DFT results

At the ωB97M-V//r2SCAN+rVV10 level, the reaction Mo(CO)6 → Mo(CO)5* + CO on Cl-terminated monoclinic HfO2(-111) (2.3 terminal and 6.9 bridging Cl nm⁻²) (1.31 nm² supercell) (remark: r2SCAN+rVV10 missed its lab check on barriers; includes the strain of a crowded layer) shows an activation barrier (from the adsorbed state) of 1.38 eV and a transition-state energy (relative to the separated reactants) of 0.84 eV. At the r2SCAN+rVV10 level, the reaction Ru(CO)3(dmbd·H)* + H2 → RuH(CO)3(dmbd·H)* + H* (with that H on an atom that held the fragment) on TiN(111), with a full layer of O in the places of the next N, and H on one O in three, carrying the product of O-H* + Ru(dmbd)(CO)3 → O-Ru(CO)3(dmbd·H)* (0.93 nm² supercell) (remark: not checked against measurements; includes a rearrangement of the surface) shows an activation barrier (from the adsorbed state) of 0.26 eV.